Calculated properties

When C substituting for N (next to 1 Ga and 3 In) in InGaN2 [R3m] (1 in 14) is calculated with WC (remark: doubtful: it includes the strain energy of another functional's geometry), the ΔE_sub is 3.74 eV.
We ran GGA-PBEsol on Zn substituting for Ni in Zr3Ni [Cmcm] (1 in 6) and found that its ΔE_sub is 0.88 eV.
When vanadium on the tantalum site in a sheet of TaTe2 (1 in every 12 substituted) is calculated with PET-OMat-S (machine-learned potential), the ΔE_sub is -0.03 eV.
We ran GGA-PBEsol on selenium on the sulfur site (next to 3 Cd and 3 Pb) in Pb2CdS3 [P-3m1, no. 164] (1 in every 27 substituted) and found that its ΔE_sub is 0.11 eV.
When Pb substituting for Ga (site 4 of 4) in In2Ga4P5Sb [Cm] (1 in 12) is calculated with r²SCAN+rVV10, the ΔE_sub is 1.97 eV.
When Bi substituting for Sb in CsSnSb [P63mc] (1 in 8) is calculated with PBEsol+D3(BJ) (remark: doubtful: it includes the strain energy of another functional's geometry), the ΔE_sub is 0.20 eV.
When Cu substituting for Ag (site 2 of 2) in MgAg2SnTe4 [I-4] (1 in 8) is calculated with r2SCAN meta-GGA, the ΔE_sub is 0.22 eV.
We ran GGA-PBEsol on Ge substituting for P (next to 2 Al and 2 B) in GaAl3B2P6 [C2] (1 in 18) and found that its ΔE_sub is 1.57 eV.